ωB97X-D3(BJ) gives gaseous CrMe2⁻ (sextet, anion of: dimethylchromium) a distance from central Cr to ligand C of 2.195 Å and a C-Cr-C bond angle of 180 deg.